r2SCAN run on orthorhombic Sc3Cu4Ge2Si2 (Immm) finished: reflectance at 450 nm = 49 %, reflectance at 550 nm = 53 %, reflectance at 633 nm = 51 %, reflectance at 650 nm = 51 %
r2SCAN run on LiNi2Si (Fm-3m) finished: interband imaginary permittivity ε″ at 0.5 eV = 13, interband imaginary permittivity ε″ at 0.75 eV = 6.5, interband imaginary permittivity ε″ at 1 eV = 7.2, interband imaginary permittivity ε″ at 1.25 eV = 8.7, interband imaginary permittivity ε″ at 1.5 eV = 9.0, interband imaginary permittivity ε″ at 2 eV = 9.3
r2SCAN run on monoclinic KGaMo2O8 (C2/c) finished: formation energy from the elements = -2.2 eV/atom
r2SCAN run on trigonal Rb3Ca2CdF9 (P-3m1) finished: convex hull distance ΔE_hull = 0.0 meV/atom, E_coh = 4.41 eV/atom, density ρ = 3.93 g/cm³
r2SCAN run on orthorhombic YbAuSi (Imm2) finished: elastic modulus c44 = 56.8 GPa, elastic modulus c55 = 64.5 GPa, elastic modulus c66 = 50.9 GPa
r2SCAN run on Th5Np3S8 (R-3m) finished: net spin moment = 0.7 μ_B/atom
r2SCAN with spin–orbit coupling run on rhombohedral Rb2NaVF6 (R-3m) finished: orbital contribution to the V magnetic moment with spins oriented along the c axis = -0.025 μ_B, V orbital moment for magnetization along the a axis = -0.039 μ_B
r2SCAN run on tetragonal Zr2CoZn (P4/mmm) finished: modulus of elasticity in shear = 55.5 GPa, modulus of elasticity = 145 GPa, Poisson ratio (ν) = 0.30, density ρ = 7.29 g/cm³, incompressibility K = 122 GPa, A^U = 0.28